In5Te6 (indium telluride) (No. 12)
functional: r2SCAN+rVV10
elastic constant (C44): 26.5 GPa
elastic constant (C55): 25.9 GPa
elastic constant (C66): 22.1 GPa
elastic constant (C15): -6.2 GPa
elastic constant (C25): 5.1 GPa
elastic constant (C35): -0.2 GPa

Y-Mg-Pd compound Y2Mg2Pd3 (No. 12)
functional: r²SCAN
elastic constant (C46): 9.8 GPa

Fe3PtAs8 (P2/m)
functional: r²SCAN
elastic constant (C44): 71.9 GPa
elastic constant (C55): 128 GPa
elastic constant (C66): 122 GPa
elastic constant (C15): -11.0 GPa
elastic constant (C25): -13.4 GPa
elastic constant (C35): 9.9 GPa

YAgCr2O8 (yttrium silver chromium oxide) (No. 119)
functional: r²SCAN
elastic constant (C11): 164 GPa
elastic constant (C12): 37.4 GPa
elastic constant (C13): 72.4 GPa
elastic constant (C33): 213 GPa
elastic constant (C44): 25.8 GPa
elastic constant (C66): 8.4 GPa

La-Ag-Ga compound La2AgGa3 (No. 156)
functional: r²SCAN
elastic constant (C11): 122 GPa
elastic constant (C12): 50.2 GPa
elastic constant (C13): 48.7 GPa
elastic constant (C33): 72.4 GPa
elastic constant (C44): 47.7 GPa
elastic constant (C14): -2.1 GPa

La2Nb3Si4 (lanthanum niobium silicide) (No. 14)
functional: r²SCAN
elastic constant (C11): 217 GPa
elastic constant (C12): 75.8 GPa
elastic constant (C13): 66.1 GPa
elastic constant (C22): 218 GPa
elastic constant (C23): 73.4 GPa
elastic constant (C33): 252 GPa

Ba-Ga compound Ba3Ga4 (No. 71)
functional: r²SCAN
elastic constant (C44): 18.1 GPa
elastic constant (C55): 6.7 GPa
elastic constant (C66): 20.3 GPa

BiCoIrO6 (bismuth cobalt iridium oxide) (No. 102)
functional: r2SCAN+U
elastic constant (C11): 196 GPa
elastic constant (C12): 142 GPa
elastic constant (C13): 123 GPa
elastic constant (C33): 375 GPa
elastic constant (C44): 77.9 GPa
elastic constant (C66): 150 GPa

La-Ni-Ga compound La3NiGa (No. 12)
functional: r²SCAN
elastic constant (C44): 8.2 GPa
elastic constant (C55): 16.2 GPa
elastic constant (C66): 14.1 GPa
elastic constant (C15): -2.5 GPa
elastic constant (C25): 1.6 GPa
elastic constant (C35): 6.8 GPa

krausite (KFe(SO4)2·H2O)
functional: r2SCAN+U
elastic constant (C46): 10.4 GPa

YTiSbO6 (P-31c)
functional: r²SCAN
elastic constant (C11): 305 GPa
elastic constant (C12): 142 GPa
elastic constant (C13): 107 GPa
elastic constant (C33): 190 GPa
elastic constant (C44): 81.6 GPa
elastic constant (C15): 24.1 GPa

KAu(SO4)2 (C2/c)
functional: r²SCAN
elastic constant (C46): -4.4 GPa

BaPt6B2 (barium platinum boride) (No. 191)
functional: r²SCAN
elastic constant (C11): 237 GPa
elastic constant (C12): 132 GPa
elastic constant (C13): 94.9 GPa
elastic constant (C33): 357 GPa
elastic constant (C44): 21.1 GPa

Gd-Pt-Al compound GdPtAl (No. 62)
functional: r²SCAN
elastic constant (C44): 65.1 GPa
elastic constant (C55): 24.3 GPa
elastic constant (C66): 35.7 GPa

double perovskite Sr2TmSbO6
functional: r²SCAN
elastic constant (C11): 254 GPa
elastic constant (C12): 114 GPa
elastic constant (C13): 94.3 GPa
elastic constant (C22): 253 GPa
elastic constant (C23): 80.9 GPa
elastic constant (C33): 281 GPa

BaF3 (barium fluoride) (No. 59)
functional: r²SCAN
elastic constant (C44): 13.3 GPa
elastic constant (C55): 30.9 GPa
elastic constant (C66): 13.5 GPa

Zr4SiC2As (P-6m2)
functional: r²SCAN
elastic constant (C11): 269 GPa
elastic constant (C12): 85.8 GPa
elastic constant (C13): 118 GPa
elastic constant (C33): 285 GPa
elastic constant (C44): 125 GPa

Sc-Zr-Ag compound Sc3Zr2Ag (No. 123)
functional: r²SCAN
elastic constant (C11): 128 GPa
elastic constant (C12): 37.2 GPa
elastic constant (C13): 60.1 GPa
elastic constant (C33): 101 GPa
elastic constant (C44): 47.7 GPa
elastic constant (C66): 20.2 GPa

La4Ti5Si4O22 (No. 12)
functional: r2SCAN+U
elastic constant (C44): 48.6 GPa
elastic constant (C55): 90.0 GPa
elastic constant (C66): 87.1 GPa
elastic constant (C15): -1.8 GPa
elastic constant (C25): 1.8 GPa
elastic constant (C35): -1.5 GPa

Sc2AuSi2 (scandium gold silicide) (No. 12)
functional: r²SCAN
elastic constant (C44): 62.7 GPa
elastic constant (C55): 65.6 GPa
elastic constant (C66): 66.5 GPa
elastic constant (C15): 3.6 GPa
elastic constant (C25): 10.7 GPa
elastic constant (C35): 7.8 GPa

CsRb3Ag2As2 (cesium rubidium silver arsenide) (No. 6)
functional: r2SCAN+rVV10
elastic constant (C46): 5.8 GPa

SmEuCuS3 (Pnma)
functional: r²SCAN
elastic constant (C11): 119 GPa
elastic constant (C12): 26.7 GPa
elastic constant (C13): 39.4 GPa
elastic constant (C22): 137 GPa
elastic constant (C23): 36.4 GPa
elastic constant (C33): 79.1 GPa

La2GaAs (lanthanum gallium arsenide) (No. 63)
functional: r2SCAN+rVV10
elastic constant (C11): 109 GPa
elastic constant (C12): 43.4 GPa
elastic constant (C13): 47.5 GPa
elastic constant (C22): 84.7 GPa
elastic constant (C23): 32.9 GPa
elastic constant (C33): 111 GPa

C12H11Br2NO2 (P-1)
functional: r2SCAN+rVV10
elastic constant (C11): 16.7 GPa
elastic constant (C12): 5.9 GPa
elastic constant (C13): 12.5 GPa
elastic constant (C22): 29.4 GPa
elastic constant (C23): 8.1 GPa
elastic constant (C33): 33.4 GPa